AuCl (space group I4₁/amd, #141), (001) plane strained biaxially by -1.5%
functional: r2SCAN meta-GGA
remark: doubtful
average nearest-neighbour interatomic distance: 2.308 Å
smallest first-neighbour distance of gold: 2.308 Å
maximum distance from Au to its first-shell neighbors: 2.308 Å

AlNbO₄ (space group I4₁md, #109), at the lattice parameters of GaNbO₄
functional: r2SCAN meta-GGA
average nearest-neighbour interatomic distance: 1.914 Å
average nearest-neighbor distance at the 6-coordinate Al site: 1.968 Å